First-principles data

Zn₂Au₂La (space group P4/nmm, #129)
functional: r2SCAN meta-GGA
density of states at the Fermi level with spin-orbit coupling: 0.67 per eV per atom

Sn₃Pt₂PdCe₃ (space group P-62m, #189)
functional: r2SCAN meta-GGA
density of states at the Fermi level with spin-orbit coupling: 0.51 per eV per atom

SnAu₆Ba₁₂ (space group Im-3, #204)
functional: r2SCAN meta-GGA
density of states at the Fermi level with spin-orbit coupling: 0.82 per eV per atom

Sc₆PtSe₃S₂ (space group C2/m, #12)
functional: r2SCAN meta-GGA
density of states at the Fermi level with spin-orbit coupling: 0.47 per eV per atom

IrMnMgO₆ (space group P-31c, #163)
functional: r2SCAN+U
density of states at the Fermi level with spin-orbit coupling: 0.26 per eV per atom

TaNbW4 (space group P-3m1)
functional: r2SCAN meta-GGA
density of states at the Fermi level with spin-orbit coupling: 0.39 per eV per atom
E_coh with spin-orbit coupling: 7.44 eV/atom

Bi₃SnSb₄ (space group Amm2, #38)
functional: r2SCAN+rVV10
density of states at the Fermi level with spin-orbit coupling: 0.48 per eV per atom

Pt₂Ba₆P (space group C2/m, #12)
functional: r2SCAN+rVV10
density of states at the Fermi level with spin-orbit coupling: 0.45 per eV per atom

CuPt₆Pd (space group Fm-3m, #225)
functional: r2SCAN meta-GGA
density of states at the Fermi level with spin-orbit coupling: 1.16 per eV per atom

PrAu2Al2 (space group P4/nmm)
functional: r2SCAN meta-GGA
density of states at the Fermi level with spin-orbit coupling: 0.45 per eV per atom

InTiHf₂N (space group P4/mmm, #123)
functional: r2SCAN meta-GGA
density of states at the Fermi level with spin-orbit coupling: 0.32 per eV per atom

IrRh₅Zr₄ (space group C2/m, #12)
functional: r2SCAN meta-GGA
density of states at the Fermi level with spin-orbit coupling: 0.40 per eV per atom
E_coh with spin-orbit coupling: 6.37 eV/atom

A15 IrNb₃
functional: r2SCAN meta-GGA
density of states at the Fermi level with spin-orbit coupling: 0.55 per eV per atom
E_coh with spin-orbit coupling: 6.86 eV/atom

ZnPt₄Ti₂Mg (space group R-3m, #166)
functional: r2SCAN meta-GGA
density of states at the Fermi level with spin-orbit coupling: 0.63 per eV per atom
E_coh with spin-orbit coupling: 4.98 eV/atom

IrV₃Zr₂ (space group P6₃/mmc, #194)
functional: r2SCAN meta-GGA
density of states at the Fermi level with spin-orbit coupling: 0.79 per eV per atom
E_coh with spin-orbit coupling: 5.70 eV/atom

La₄PTe₃ (space group I4/mmm, #139)
functional: r2SCAN+rVV10
density of states at the Fermi level with spin-orbit coupling: 0.50 per eV per atom

RuFe₅Ta₆ (space group Cmmm, #65)
functional: r2SCAN meta-GGA
density of states at the Fermi level with spin-orbit coupling: 0.61 per eV per atom
E_coh with spin-orbit coupling: 6.31 eV/atom

Zr4C2Bi (space group R-3m)
functional: r2SCAN meta-GGA
density of states at the Fermi level with spin-orbit coupling: 0.43 per eV per atom

Au2CuAl (space group C2/m)
functional: r2SCAN meta-GGA
density of states at the Fermi level with spin-orbit coupling: 0.26 per eV per atom

Pt₉Hf₂Sb (space group P4/mmm, #123)
functional: r2SCAN meta-GGA
density of states at the Fermi level with spin-orbit coupling: 0.30 per eV per atom

Ti3Ta3Ge4 (space group Amm2)
functional: r2SCAN meta-GGA
density of states at the Fermi level with spin-orbit coupling: 0.33 per eV per atom

GaNi₇Sb₂As₂ (space group I4/mmm, #139)
functional: r2SCAN meta-GGA
density of states at the Fermi level with spin-orbit coupling: 0.34 per eV per atom

Sn₁₂Pd₄Y (space group Im-3, #204)
functional: r2SCAN meta-GGA
density of states at the Fermi level with spin-orbit coupling: 0.43 per eV per atom

Zr4CBi2N (space group P-3m1)
functional: r2SCAN meta-GGA
density of states at the Fermi level with spin-orbit coupling: 0.49 per eV per atom

Sr3Ca4Sn3N2 (space group Cmmm)
functional: r2SCAN meta-GGA
density of states at the Fermi level with spin-orbit coupling: 0.14 per eV per atom

Hf8MnPd3 (space group P4/mmm)
functional: r2SCAN meta-GGA
density of states at the Fermi level with spin-orbit coupling: 0.69 per eV per atom

antiperovskite SnFe₃C
functional: r2SCAN meta-GGA
density of states at the Fermi level with spin-orbit coupling: 0.42 per eV per atom

Au₄Ta (space group I4/mmm, #139)
functional: r2SCAN meta-GGA
density of states at the Fermi level with spin-orbit coupling: 0.41 per eV per atom

YRhPdSn (space group F-43m)
functional: r2SCAN meta-GGA
density of states at the Fermi level with spin-orbit coupling: 0.59 per eV per atom

Ca2Pt4Zn3Al (space group P-4m2)
functional: r2SCAN meta-GGA
density of states at the Fermi level with spin-orbit coupling: 0.32 per eV per atom
E_coh with spin-orbit coupling: 4.09 eV/atom

ZnNb₂Ta (space group P4mm, #99)
functional: r2SCAN meta-GGA
density of states at the Fermi level with spin-orbit coupling: 0.83 per eV per atom
E_coh with spin-orbit coupling: 5.45 eV/atom

HfMnTlS₃ (space group Cmcm, #63)
functional: r2SCAN meta-GGA
density of states at the Fermi level with spin-orbit coupling: 0.26 per eV per atom